Calculated properties

Task: estimate the harmonic transition-state theory on r2SCAN+rVV10//rev-vdW-DF2 result for Ti(CH₃)Cl₃* dissociation to TiCl₃* + CH₃* on Al₃Ti(110)-Al (remark: the same calculation in rev-vdW-DF2 missed its lab check on barriers; may include the slab's own magnetism; the program warned about an electronic state).
Answer: log10 of the backward rate constant in s⁻¹ (300 °C, per site at unit coverages) 10.0

Q: What does r2SCAN+rVV10//rev-vdW-DF2 give for CH₃CH₂I on Rh(111) with 9.9 preadsorbed F atoms per nm² (1.01 nm² cell) (remark: the same calculation in rev-vdW-DF2 missed its lab check on clean surfaces; the slab's lower magnetic state isn't used)?
A: The adsorption energy (negative if bound) is -1.89 eV and the change in adsorption energy from the clean surface (positive if weaker) is -0.32 eV.

Task: estimate the r2SCAN meta-GGA result for SnO₂ (tetragonal, P42/mnm) with 4.17% Mn occupancy of the Sn site (1.1×10²¹ cm⁻³) (periodic array of neutral dopants, at the undoped r2SCAN lattice, no spin-orbit coupling) (remark: not checked against measurements).
Answer: shift of the valence band edge on doping (aligned at the host's cores) 0.067 eV, spectral weight kept by the valence band edge 95 %, share of the valence band edge on Mn 0.0 %, spin splitting of the valence band edge (minority minus majority) 0.033 eV, shift of the conduction band edge on doping (aligned at the host's cores) 0.102 eV and spectral weight kept by the conduction band edge 93 %

Q: What does RPBE ΔSCF on r2SCAN+rVV10 geometries give for a surface Ta atom (bonded to 5 N, and to Ge of the adsorbate; 0.6 Å below the adsorbate-free surface's top heavy atom) beside reacted GeCl4 (split into Cl2Ge (on Ta) and 2 × Cl (on Ta)) on uncovered, distorted (100) face of TaN in its cubic phase (coverage 0.65 per nm²) (remark: its lab check passed, but had no case like this; the thin slab distorts; the surface is metastable, as it has a lower form; the slab is probably too thin, so it may be 0.4 eV off; other products may be lower)?
A: The core-level Ta 4f7/2 binding-energy shift (relative to the substrate's own line) is -0.58 eV.

Task: estimate the HISS result for antimony substituting for hafnium in HZO in Pc, monoclinic (net spin 0 μB at charge +1 and 1 μB at charge 0) (remark: one charge is never the lowest (negative U); the host also self-traps holes; such values missed their lab check).
Answer: emission width at 0 K (hole capture at charge 0) 0.59 eV

Q: What does r2SCAN+rVV10 give for a Hf atom (bonded to 4 N, and to O of the surface) of intact adsorbed Hf(NMe2)4 on bare h-La₂O₃(0001) (coverage 0.83 per nm²)?
A: The shortest bond length Hf-N is 2.10 Å, the longest bond length Hf-N is 2.14 Å, the bond length Hf-O (to the surface) is 2.11 Å and the height above the adsorbate-free surface's top heavy atom is 2.4 Å.

Task: estimate the ωB97X-D3(BJ) result for gaseous Hf(OMe)3(OSiMe3)⁺ (doublet, cation of: trimethoxo(trimethylsiloxo)hafnium).
Answer: shortest Hf-O distance (center to ligand) 1.904 Å, longest Hf-O distance (center to ligand) 2.051 Å, smallest O-Hf-O angle 101 degrees and largest O-Hf-O angle 113 degrees

Q: What does r2SCAN+rVV10 give for a lone Ir adatom on Ir(111) capped with one pseudomorphic Cu monolayer (remark: not checked against measurements; it's partly embedded in the top layer; the added element's arrangement is assumed)?
A: The hopping diffusion barrier in the easiest direction is 0.667 eV.

Task: estimate the r2SCAN meta-GGA result for N on Si's site near the interface of pseudomorphic Si0.75Ge0.25 on Si(001) (7.2 Å into the Si from interface 1, at a site bonded to 4 Si) (remark: one site in one model; the same calculation in HSE06 missed its lab check).
Answer: transition level above valence band of Si0.75Ge0.25 (0/-1) 0.41 eV

Task: estimate the RPBE//rev-vdW-DF2 result for the reaction CH₃CCHCCH₂* → CH₂CCH* + CH₃C* on Al/Cu-terminated θ-CuAl₂(101) (remark: not checked against measurements).
Answer: reaction energy (each species adsorbed separately) 0.74 eV

Q: What does HSE06 hybrid DFT give for interstitial oxygen near the interface of an Al₂O₃ layer on As-terminated In₀.₅Ga₀.₅As(001) (0.0 Å into the amorphous Al2O3 from interface 1, the upper As-terminated (001) face of In0.5Ga0.5As against Al2O3, bonded to 2 Al + 1 Ga at charge 0, bonded to 2 Al at charge -2) (remark: one site in one model; one charge is only metastable; the glass itself may hold the carrier; the defect moves or rebonds away from this site; this method missed its lab check; includes rebonding)?
A: The mass-weighted displacement ΔQ between the charge states (0/-2) is 20.5 amu^½ Å.

Task: estimate the B3LYP-D4/C-PCM result for the second transition state in the aqueous cleavage of the Si-Si bond of SiH(NH2)2-SiH3 (a cluster model of silicon-rich nitride) by F⁻ (3 further explicit waters, etchant at 1 mol/L, associative path; at this point: Si-Si breaks).
Answer: Si-Si distance (bond to the leaving group) 3.144 Å and magnitude of the imaginary frequency 94 cm-1

Task: estimate the r2SCAN ΔSCF on HSE06 geometries result for an O atom (bonded to 3 Hf at 2.00 to 2.12 Å; 2.6 Å from the defect's centre; 3.8 Å into the amorphous HfO2 from the interface) at an O vacancy (charge 0; 3.2 Å into the amorphous HfO2 from the interface) in a stack of HfO₂ layer on the (001) surface of silicon (remark: atoms' shifts narrowly missed their lab check; one small model of the interface).
Answer: core-level O 1s binding-energy shift (relative to the same atom without the defect) -0.03 eV

Task: estimate the GGA-PBEsol result for the band of the up-and-down vibration of H bonded to three Mo (mixed with the in-plane vibration of H bonded to three Mo; one mode per cell) at the reacting site after the step aniline → NHPh* + H* (aniline dissociates at a bond to H) on bare Mo(110) (1.1 nm² cell) (remark: such values missed their lab check in r2SCAN+rVV10; the product may have lower forms).
Answer: harmonic wavenumber 1147 cm-1

Q: What does HSE06 on r2SCAN geometries give for a Ga atom (neighbours O at 1.81, 1.85, 1.85 and 1.94 Å; nearest metal In at 3.05 Å; 2.7 Å from the defect) at interstitial H (charge +1; as a hydroxyl; nearest metals Ga at 2.5 Å, In at 2.6 Å, Ga at 2.7 Å, In at 2.9 Å and Ga at 2.9 Å) in amorphous In-Ga-Zn-O (In:Ga:Zn = 2:3:1) (remark: such values missed their lab check; a learned potential made the glass)?
A: The quadrupole coupling C_Q of ⁷¹Ga is 19.7 MHz and the field-gradient asymmetry η is 0.49.

Q: What does r2SCAN meta-GGA give for an O atom (bonded to 3 Ga; 3.83 Å from the defect) at interstitial H (charge -1; as a hydroxyl; nearest metals Ga at 2.6 Å, In at 2.7 Å, Ga at 2.8 Å, Ga at 3.1 Å and Ga at 3.2 Å) in amorphous indium gallium oxide with an atomic In:Ga ratio of 1:5 (remark: such values missed their lab check; a learned potential made the glass; metals trap two of the electrons, and in HSE06 such forms are almost never as stable as charge +1; includes a lasting rearrangement of the glass)?
A: The quadrupole coupling C_Q of ¹⁷O is 5.46 MHz and the field-gradient asymmetry η is 0.67.

Task: estimate the result of a mean-field microkinetic model on rev-vdW-DF2 (worse than guessing on published processes) for a three-step thermal ALD cycle Ni(dmap)2 → O₂ → H₂ depositing Ni on Ni(111) (doses: 10 Pa for 2 s then 100 Pa for 10 s then 100 Pa for 10 s, with 5 s purges, dmap: 1-dimethylamino-2-propoxide) (remark: this model missed its lab check; may miss an oxide, with no Hubbard U; the model has no sink for the precursor's carbon, so any that stays limits growth; no sign that the precursor is stable; the precursor may go on decomposing, so the real window may end far lower; the film may be impure).
Answer: highest temperature of the ALD window (scanned from 50 to 400 °C) 325 °C

Q: What does r2SCAN meta-GGA give for interstitial cobalt in ferroelectric orthorhombic hafnium oxide (remark: a lower state may be missing)?
A: The unpaired electrons (charge -3) is 0.0.

Q: What does PBEsol ΔSCF on r2SCAN geometries give for an O atom (bonded to 3 Hf at 2.04 to 2.09 Å; 3.0 Å from the defect's centre; 4.4 Å into the monoclinic HfO2(010) from the electrode's outer plane) at Si on Hf's site (2.0 Å into the monoclinic HfO2(010) from the electrode's outer plane) in a stack of monoclinic HfO2(010) between W(110) electrodes with 5.6 more O per nm² (remark: atoms' shifts narrowly missed their lab check; one small model of the interface; includes a wider rearrangement of the stack; the shift's zero is unsure by a few tenths of an eV)?
A: The core-level O 1s binding-energy shift (relative to the mean line 3 to 5.5 Å from the metal in the monoclinic HfO2(010) without the defect) is -0.25 eV, the initial-state part of the O 1s shift (relative to the mean line 3 to 5.5 Å from the metal in the monoclinic HfO2(010) without the defect) is -0.34 eV and the final-state (screening) part of the O 1s shift (relative to the mean line 3 to 5.5 Å from the metal in the monoclinic HfO2(010) without the defect) is 0.09 eV.

Q: What does HSE06 hybrid DFT give for molybdenum substituting for zirconium in monoclinic zirconia (charge -1, spin 3/2, about C1 symmetry, nucleus: O with 3 Zr at 2.14 to 2.25 Å and 1 Mo at 2.16 Å, 2.16 Å from the atom with the most spin)?
A: The net p spin on the atom (in its PAW sphere) is 0.011 electrons.

Task: estimate the GGA-PBEsol result for rock-salt Al₀.₇₅Sc₀.₂₅N co-doped with 4.17 at.% Mg and 4.17 at.% Zr (cation basis) (stress-free, one quasi-random Al32Sc12Zr2Mg2N48 cell) (remark: not checked against measurements).
Answer: lattice constant a 4.211 Å

Task: estimate the r2SCAN molecular dynamics result for one impact of a neutral 25 eV Ar atom on amorphous InGaZnO₄ (bare surface) (incident along the normal, aimed at a point 0.1 Å from the middle of the widest gap between the top atoms, on a line that passes 1.13 Å from O 1.8 Å below the top and 1.83 Å from Zn 2.4 Å below the top, slab at 0 K) (remark: the total energy wasn't well conserved; one trajectory, not a mean; a learned potential made the glass).
Answer: greatest recoil energy of any of the slab's O atoms 6.26 eV, greatest recoil energy of any of the slab's In atoms 3.94 eV, greatest recoil energy of any of the slab's Ga atoms 0.60 eV and greatest recoil energy of any of the slab's Zn atoms 2.08 eV

Q: What does r2SCAN+rVV10 give for iridium substituting for cadmium in Mg₃CdTe₄ in P4̄3m, cubic (an ordered alloy)?
A: The Bader charge of the Ir atom (defect charge +2) is -0.18 e, the Bader charge of the Ir atom (defect charge +1) is -0.15 e, the Bader charge of the Ir atom (defect charge 0) is -0.10 e and the Bader charge of the Ir atom (defect charge -1) is -0.29 e.

Task: estimate the HSE06 hybrid DFT result for rhodium substituting for zinc in zinc oxide (charge 0, spin 3/2, about C3v symmetry, nucleus: O with 4 Zn at 1.97 to 1.99 Å, 3.21 Å from the atom with the most spin).
Answer: principal ¹⁷O hyperfine value (smallest in size) -1.22 MHz, principal ¹⁷O hyperfine value (middle in size) -1.22 MHz, principal ¹⁷O hyperfine value (largest in size) -2.92 MHz and core-polarization part of the isotropic ¹⁷O hyperfine coupling 0.19 MHz

Q: What does HSE06 on r2SCAN geometries give for a Zn atom (bonded to 4 O; 3.14 Å from the defect) at an O vacancy holding one H (charge -1; as H on metal; the missing O was bonded to 2 In and 1 Ga; nearest metals Ga at 2.0 Å, In at 2.4 Å, In at 2.4 Å, Zn at 3.1 Å and Ga at 3.1 Å) in amorphous In-Ga-Zn-O (In:Ga:Zn = 2:1:3) (remark: such values missed their lab check; a learned potential made the glass; it may ionize in a larger cell; metals trap two of the electrons, and in HSE06 such forms are almost never as stable as charge +1; includes a lasting rearrangement of the glass)?
A: The quadrupole coupling C_Q of ⁶⁷Zn is 19.2 MHz.

Task: estimate the r2SCAN meta-GGA result for an O atom (of a hydroxyl; neighbours Ga at 1.89 Å (which has 4 O), In at 2.22 Å (6 O); H at 0.970 Å; 0.97 Å from the defect) at an O vacancy holding two H (charge +2; as one H on metal and a hydroxyl; the missing O was bonded to 1 In, 1 Ga and 1 Zn; nearest metals Zn at 1.9 Å, Ga at 1.9 Å, In at 2.3 Å, Ga at 3.3 Å and In at 3.7 Å) in amorphous In-Ga-Zn-O (In:Ga:Zn = 3:2:1) (remark: such values missed their lab check; a learned potential made the glass; the sign means little, as η is near 1).
Answer: quadrupole coupling C_Q of ¹⁷O 6.68 MHz and field-gradient asymmetry η 0.82

Q: What does G0W0@ωB97X-D3(BJ)//ωB97X-D3(BJ) give for gaseous SnF3 (name: tin trifluoride) (remark: not checked against measurements)?
A: The binding energy of occupied level 1 (counted from the highest, with levels of like energy grouped) is 11.5 eV, the binding energy of occupied level 2 (counted from the highest, with levels of like energy grouped) is 14.9 eV, the binding energy of occupied level 3 (counted from the highest, with levels of like energy grouped) is 15.3 eV, the binding energy of occupied level 4 (counted from the highest, with levels of like energy grouped) is 15.8 eV, the binding energy of occupied level 5 (counted from the highest, with levels of like energy grouped) is 16.4 eV and the binding energy of occupied level 6 (counted from the highest, with levels of like energy grouped) is 18.2 eV.

Task: estimate the r2SCAN meta-GGA result for H diffusion along the Σ13 (31-40)[0001] symmetric tilt grain boundary in hcp Ru (remark: this method missed its lab check).
Answer: activation energy including any defect formation (along [0001]) 0.21 eV, activation energy including any defect formation (along [5-720]) 0.76 eV, activation energy in the easiest direction minus the bulk's -0.31 eV and activation energy in the easiest direction minus the bulk's, plus the segregation energy -0.53 eV

Q: What does r2SCAN on HSE06 geometries give for a calcium–zirconium defect pair (Ca_Ga–Zr_Ga) in beta-gallium oxide (charge +1, spin 1/2, on the Ga site with 6 O at a mean 2.00 Å and the Ga site with 6 O at a mean 2.00 Å, about C1 symmetry)?
A: The net spin on all the Ca atoms is 0.00 electrons, the net spin on all the Ga atoms is -0.02 electrons, the net spin on all the O atoms is 1.02 electrons and the net spin on all the Zr atoms is 0.00 electrons.

Q: What does rev-vdW-DF2 give for the band of the O-H stretch of hydrogen-bonded OH bonded to Si (one mode per cell) at the reacting site before the step O-Ru(C5H5)* + H2O + H2O → O-Ru(OH)* + CpH + H2O (earlier: RuCp2 binds at O-H and loses Cp as CpH) on OH-terminated α-cristobalite SiO₂(101) with 4.9 single Si-OH groups per nm² (1.6 nm² cell)?
A: The mean length of the stretching bonds is 0.990 Å.

Q: What does r2SCAN+rVV10 give for the band of the skeletal bend at C bonded to O and Ru (mixed with the skeletal bend at Ru bonded to six C and N; the higher in wavenumber of 2 such; one mode per cell) at the reacting site after the step Ru(chd)(CO)3 → Ru(chd)(CO)2* + CO (chd = 1,3-cyclohexadiene) on β-Si3N4(0001) with 6.0 NH2 and 6.0 NH per nm² (1.5 nm² cell) (remark: such values missed their lab check in r2SCAN+rVV10; the product may have lower forms; less sure, as it couples to atoms that were held)?
A: The harmonic wavenumber is 612 cm-1 and the harmonic wavenumber with D in place of H is 604 cm-1.

Q: What does HSE06 hybrid DFT give for Sb on Ge's site next to interstitial H in diamond-cubic Ge in Fd-3m (in its lowest form at each charge)?
A: The relaxation volume (charge 0) is 14.9 Å³, the slope of the formation energy with tensile biaxial strain in the (001) plane (charge 0) is -88 meV/%, the slope of the formation energy with tensile strain under uniaxial stress along [110] (charge 0, minimum over orientations) is -53 meV/% and the slope of the formation energy with tensile strain under uniaxial stress along [110] (charge 0, maximum over orientations) is -33 meV/%.